Calculated properties

Compound; Symmetry; System; Functional; Remark; Result
VW; Cmmm; (100) surface, 10.7 Å film; PBEsol+DMFT; -; theoretical VBM–CBM gap 0.00 eV
BaYAgSe₃; Cmcm; (110) surface, t_film = 12.1 Å; vdW-DF3-opt2; -; electron affinity (EA) 3.42 eV
Ta₂Co; I4/mcm; Ni atom occupying a Ta lattice site, on 1 of 16 sublattice sites; PET-OMat-S (machine-learned potential); -; ΔE_sub 0.57 eV
MgCdZn₂O₄; Cmmm; Cl atom occupying an O lattice site (next to 2 Cd, 2 Mg and 2 Zn), on 1 of 16 sublattice sites; rMS-RPBEl; doubtful: it includes the strain energy of another functional's geometry; ΔE_sub 3.22 eV
Rb₂RuCl₅Br; I4mm; -; r²SCAN; -; "unit cell dimension a 7.101 Å; cell parameter along the c axis 10.09 Å; density ρ 3.455 g/cc; average nearest-neighbor distance 2.625 Å; minimum interatomic distance 2.335 Å"
AgCuNiSn; R-3m; neutral missing Ni atom, periodic cell with 32 atoms; r²SCAN; -; density of electronic states g(E) within roughly 0.4 eV on either side of the Fermi level 0.393 states/eV per atom
Hf4Ir3Zn; I4/mmm; neutral Ir-on-Zn antisite, 32-atom cell, from the pure elements; PBEsol; -; formation enthalpy -0.99 eV
ZrAgAl; -; (100) surface slab, around 11 Å in thickness; mBEEF; -; WF 3.79 eV
CuBSSe; Cc; -; PBEsol; -; "transverse elastic wave velocity in the polycrystal 3.417 km/s; Debye temperature from elastic constants 458.6 K"
Cu3SbTe4; Pmn21; -; r²SCAN; -; "unit cell dimension a 8.566 Å; unit-cell parameter b 7.359 Å; cell parameter along the c axis 7.068 Å; density ρ 6.133 g/cc; average nearest-neighbor distance 2.588 Å; minimum interatomic distance 2.548 Å"
Hf₂AgZn₂; P4/mbm; (101) surface, t_film = 10.2 Å; r2SCAN+rVV10; -; density of electronic states g(E) within roughly 0.2 eV on either side of the Fermi level 0.726 states/eV per atom
triclinic bismuth tantalate; -; Ni atom occupying a Bi lattice site (site 2 of 2), with 25% nickel; r²SCAN; -; "total spin moment ms of the cell 1 Bohr magnetons; maximum local spin moment 0.793 Bohr magnetons"
NbPt₅Pd₂; I4/mmm; -; r²SCAN; -; "unit cell dimension a 3.970 Å; cell parameter along the c axis 15.64 Å"
GaAlPAs; P3m1; neutral As on the Al site, 36-atom host supercell, chemical potentials taken from the elemental phases; PBEsol; -; formation enthalpy 2.37 eV
L12 Fe₃Ni; -; (111) surface, t_film = 6.0 Å; optB86b-vdW; doubtful: it includes the strain energy of another functional's geometry; surface formation energy 2.57 J m⁻²
Al₈P₅Bi₃; Pm; -; MACE-MPA-0 (machine-learned potential); -; Debye temperature from elastic constants 297.2 K
CoPt₂Cu; P4/mmm; (110) surface, t_film = 3.8 Å; r²SCAN; -; net magnetic moment μ 0.77 μ_B/atom
Ti₂GaN MAX phase; -; Pb atom occupying a Ti lattice site, with 6.25% lead; PBEsol; -; density of electronic states g(E) within roughly 0.4 eV on either side of the Fermi level 0.445 states/eV per atom
PdSe₆I₂; P-1; ultrathin sheet, layer number N = 1; HSE06+D3; -; theoretical VBM–CBM gap 2.23 eV
tin sesquioxide (Sn₂O₃); C2/m; neutral missing Sn atom (3-fold site), 30-atom cell, O-rich growth conditions; BLYP; doubtful: it includes the strain energy of another functional's geometry; formation enthalpy -0.33 eV
SnGe8Si3; Pm; neutral Si vacancy (site 3 of 3), 24-atom cell, from the pure elements; r²SCAN; -; formation enthalpy 2.39 eV
Mo₇CrN₈; P3m1; In atom occupying a Mo lattice site (site 3 of 3), on 1 of 14 sublattice sites; LDA; -; "density of electronic states g(E) within roughly 0.4 eV on either side of the Fermi level 0.479 states/eV per atom; total spin moment ms of the cell 0.001 Bohr magnetons; maximum local spin moment 0.000 Bohr magnetons"
Zr₃TiIn₃Se₈; R-3m; neutral missing Zr atom, 30-atom host supercell, chemical potentials taken from the elemental phases; PET-OMAD-S (machine-learned potential); -; formation enthalpy 2.69 eV
CoPtCu₂; P4mm; (110) surface, t_film = 3.8 Å; PBEsol+SOC; -; net magnetic moment μ 0.55 μ_B/atom
Cd7Se5Te2; I-4m2; neutral Se vacancy (site 3 of 3), 28-atom cell; HSE06; -; "theoretical largest energy gap near the Fermi level 1.148 eV; theoretical energy gap between occupied and unoccupied states 1.148 eV"
Ti₅NbAl₆; Immm; -; PET-OMat-S (machine-learned potential); -; "Hill-averaged shear modulus GH 64.39 GPa; isotropic Young's modulus in the Voigt–Reuss–Hill (VRH) scheme 163.3 GPa; Poisson's ratio νH in the Hill approximation 0.268; aggregate compressional wave velocity VP 6.965 km/s; transverse elastic wave velocity in the polycrystal 3.919 km/s; Debye temperature from elastic constants 511.9 K"
BaBePH; P3m1; (11-20) surface, t_film = 17.9 Å; HSE06; -; "film thickness measured between the outermost atomic centers 17.93 Å; minimum interatomic distance 1.438 Å"
Sr₄Mg₂BiP₃; Cm; -; r²SCAN; -; "average distance d_avg from Bi to the 2 nearest atoms 3.009 Å; average distance d_avg from P to the 2 nearest atoms 2.651 Å"
Ca₆PdAu₅; C2/m; Ba atom occupying a Ca lattice site (next to 6 Au and 2 Pd), on 1 of 18 sublattice sites; r²SCAN; -; density of electronic states g(E) within roughly 0.4 eV on either side of the Fermi level 0.549 states/eV per atom
V₇Sn; I4/mmm; (100) surface, t_film = 8.5 Å; r²SCAN; -; theoretical VBM–CBM gap 0.00 eV
SrNi₂In₂; -; (001) surface slab, ~10 Å thick, indexed on the ordered crystal's axes, outermost In replaced by Tl; HISS+SOC; doubtful; density of electronic states g(E) within roughly 0.2 eV on either side of the Fermi level 0.406 states/eV per atom
CaAg2TeSe4; Imma; (110) surface, 14.1 Å film; HSE06; doubtful: it includes the strain energy of another functional's geometry; surface formation energy 0.12 J m⁻²